Task: estimate the RPBE on rescaled rev-vdW-DF2 geometries result for substitutional Cu at the Si site 2.6 Å below the Si/Ti-terminated Ti5Si3(0001) surface (remark: the same calculation in rev-vdW-DF2 missed its lab check on pure metals).
Answer: energy to replace one silicon atom with copper using the elemental solids as reservoirs 1.89 eV and energy of the impurity at this site relative to the same kind of site 5.1 Å deep (negative means more stable here) -0.18 eV

Task: estimate the rev-vdW-DF2 result for substitutional Rh at the Ni site 1.4 Å below the Al-terminated NiAl(100) surface (remark: this method missed its lab check on pure metals; the clean slab may be magnetic).
Answer: Rh-for-Ni substitutional energy E_subst (reference states: pure solid Rh, pure ferromagnetic solid Ni) -0.72 eV

Task: estimate the rev-vdW-DF2 result for Rh substituting for one Al atom in the top layer of Al/Co-terminated CoAl(110) (remark: this method missed its lab check on pure metals).
Answer: energy to replace one aluminum atom with rhodium using the elemental solids as reservoirs 1.71 eV and energy of the impurity at this site relative to the same kind of site 4.1 Å deep (negative means more stable here) -0.46 eV

Task: estimate the DFT-r2SCAN result for Sn on Ni's site in amorphous Ni60Nb40 (mean over sites) (remark: not checked against measurements; a learned potential made the glass; only 2 sites gave a value).
Answer: E_sub with μ_Sn and μ_Ni set to the bulk elements 0.72 eV

Task: estimate the rev-vdW-DF2 result for H in place of one Pd atom in the top plane of the Pd(100) surface (H sits at the side of the vacancy, whose formation is included) (remark: this method missed its lab check on pure metals).
Answer: H-for-Pd substitution energy vs. ½ H2(g) and bulk Pd 0.18 eV and energy of the impurity at this site relative to the same kind of site 3.9 Å deep (negative means more stable here) -0.80 eV

Task: estimate the RPBE on rescaled rev-vdW-DF2 geometries result for the Si/Ti-terminated (131) surface of C54-structured TiSi2 containing one Mg-on-Si point defect at a depth of 4.6 Å (lattice constants ordered a < b < c) (remark: the same calculation in rev-vdW-DF2 missed its lab check on pure metals).
Answer: energy to replace one silicon atom with magnesium using the elemental solids as reservoirs 1.54 eV

Task: estimate the PBEsol on r2SCAN geometries result for Re on Ti's site in amorphous Ti38B25N37 (mean over sites) (remark: not checked against measurements; a learned potential made the glass).
Answer: E_sub with μ_Re and μ_Ti set to the bulk elements 2.85 eV

Q: What does rev-vdW-DF2 give for H in place of one Ru atom in the top plane of the Ru(0001) surface (H sits at the side of the vacancy, whose formation is included) (remark: this method missed its lab check on pure metals)?
A: The H-for-Ru substitution energy vs. ½ H2(g) and bulk Ru is 0.94 eV and the energy of the impurity at this site relative to the same kind of site 4.2 Å deep (negative means more stable here) is -1.67 eV.

Q: What does DFT-r2SCAN give for V on Ta's site in amorphous Ta4N (mean over sites) (remark: not checked against measurements; a learned potential made the glass)?
A: The E_sub with μ_V and μ_Ta set to the bulk elements is -0.20 eV.

Q: What does BEEF-vdW on rescaled rev-vdW-DF2 geometries give for Co(0001) (FM state) with Nb on one Co site 4.0 Å deep (remark: the same calculation in rev-vdW-DF2 missed its lab check on pure metals)?
A: The Nb-for-Co substitutional energy E_subst (reference states: pure solid Nb, pure ferromagnetic solid Co) is 0.32 eV.

Q: What does BEEF-vdW on rescaled rev-vdW-DF2 geometries give for Sb in place of one Ti atom 3.1 Å below the Si/Ti-terminated TiSi(210) surface (axes b < c < a) (remark: the same calculation in rev-vdW-DF2 missed its lab check on pure metals)?
A: The Sb-on-Ti defect formation energy E_f (chemical potentials: gas-phase SbH3 − 3/2 H2 for Sb, elemental solid for Ti) is 2.93 eV and the energy of the impurity at this site relative to the same kind of site 5.1 Å deep (negative means more stable here) is -0.74 eV.

Q: What does RPBE on r2SCAN geometries give for substitutional Sb on the Zr site in amorphous Cu50Zr50 (avg. over sites) (remark: not checked against measurements; a learned potential made the glass; only 1 site gave a value)?
A: The E_sub with μ_Sb and μ_Zr set to the bulk elements is -0.39 eV.

Task: estimate the RPBE on rescaled rev-vdW-DF2 geometries result for Ag in place of one N atom in the top plane of the TiN(100) surface (Ag relaxes off the site) (remark: the same calculation in rev-vdW-DF2 missed its lab check on pure metals).
Answer: substitution energy of Ag for N, Ag from solid Ag, N returned to gaseous NH3 minus 3/2 H2 1.59 eV and energy of the impurity at this site relative to the same kind of site 4.3 Å deep (negative means more stable here) -5.82 eV

Task: estimate the RPBE on r2SCAN geometries result for substitutional Y on the Ni site in amorphous Ni55W45 (avg. over sites) (remark: not checked against measurements; a learned potential made the glass).
Answer: E_sub with μ_Y and μ_Ni set to the bulk elements 1.73 eV

Task: estimate the BEEF-vdW on rescaled rev-vdW-DF2 geometries result for substitutional Nb at the Si site 1.4 Å below the Si-terminated (011) surface of MnP-type RhSi (lattice constants ordered b < a < c) (remark: the same calculation in rev-vdW-DF2 missed its lab check on pure metals; a whole plane shifted sideways, so it may depend on the slab's size).
Answer: energy to replace one silicon atom with niobium using the elemental solids as reservoirs 2.10 eV

Task: estimate the rev-vdW-DF2 result for substitutional S at a top-layer Sc site of the Sc-terminated ScSi(010) surface (cell axes ordered c < a < b, S displaced from the lattice site after relaxation) (remark: this method missed its lab check on pure metals; metastable, as the impurity lies over 1 eV lower away from the site).
Answer: energy to replace one scandium atom with sulfur, using gaseous H2S minus H2 as the source and solid scandium as the sink 1.00 eV and energy of the impurity at this site relative to the same kind of site 4.8 Å deep (negative means more stable here) -1.19 eV